First-principles data

orthorhombic MgSc2Pt2 (Immm, #71) was studied in PET-OMat-S (machine-learned potential), where its volume equals 19.1 Å^3/atom.
hexagonal HfNbAsP (P6_3mc, #186) was studied in HSE06, where its computed band gap E_g equals 0.00 eV.
Within SevenNet-l3i5 (machine-learned potential), rhombohedral Ba2SrIn4O9 (R32, #155) is found to have an incompressibility of 105 GPa.
Within r²SCAN, tetragonal NbCu (P4/mmm, #123) is found to have a volume of 14.8 Å^3/atom.
cubic Sc2AlTl (Fm-3m, #225) was studied in MS2, where its computed band gap E_g equals 0.00 eV.
cubic SrCd3O4 (Pm-3m, #221) was studied in r²SCAN, where its volume equals 14.0 Å^3/atom.
Within PET-OMAD-S (machine-learned potential), cuprite (Cu2O) (uniaxially strained by +1.5% along [111]) is found to have an elastic strain energy of -0.314 meV per atom and a uniaxial normal stress (compression negative) of -0.881 GPa.
monoclinic ZnCdGa4O8 (C2/m, #12) (+1.2% shear deformation between [001] and [010]) was studied in r2SCAN+D3(BJ)-ATM, where its elastic strain energy equals 0.265 meV per atom and its tangential stress equals 0.659 GPa.
AlGeSb (R-3m) (on the lattice of GaGeSb) was studied in PBEsol, where its computed band gap E_g equals 0.00 eV.
Within HSE06, cubic Cs2SrCdBr6 (Fm-3m, #225) is found to have a ΔH_f of -1.83 eV per atom.
Within PBEsol, monoclinic KRb3AuICl2 (Pm, #6) is found to have an isotropic aggregate V_P of 2.470 km/s, a speed of sound (shear waves, polycrystal) of 1.347 km/s and a Debye characteristic temperature from elastic data of 132.6 K.
Within r²SCAN, trigonal Cd2ZnSeTe2 (P3m1, #156) (remark: without LO-TO splitting) is found to have a top zone-centre optical mode of 210 1/cm.